DFT results

Mg5Ni3Sb in C2 was studied in DFT (r2SCAN), where its width of the middle 80% of the filled Ni d states equals 2.00 eV.